HSE06+D3 predicts that a 2D sheet of InSe2 (C2/m) (2-layer) has a calculated minimum direct band gap of 1.539 eV.